Simulation summary

KB4CN3(010) in Pmm2 by r²SCAN => γ_surf 0.35 J/m^2
Ba3Sr3Be2O8 in R32 by r²SCAN => magnetic moment per atom 0.00 μB per atom